First-principles data

PBEsol predicts that ordered Sn₀.₅Si₀.₅O₂ (P6₃, #173) has a computed energy band gap of 3.08 eV. HSE06 predicts that CoCu2 (P2/m) has a computed energy band gap of 0.00 eV. HSE06 predicts that BaScCuTe₃ (Cmcm, #63) has a computed energy band gap of 0.92 eV. PBEsol predicts that the Ti₅RuFe₄ (110) surface (P4/mmm, #123) (4.2 Å slab) has a computed energy band gap of 0.00 eV. PBEsol gives the SrSn₂Te₃ (112̄0) surface (P3̄m1, #164) (11.3 Å slab) a computed energy band gap of 0.43 eV. HSE06 gives the (010) surface of Ba3Sr2Pt (Immm) (12.3 Å film) a computed energy band gap of 0.00 eV. HSEsol predicts that the (001) surface of dibarium trisilicate (Ba₂Si₃O₈) (P2₁/c, #14) (13.9 Å slab) has a computed energy band gap of 2.59 eV. SG4 predicts that the Ca₂CdSb₂ (010) surface (Pnma, #62) (9.2 Å slab) has a computed energy band gap of 0.67 eV.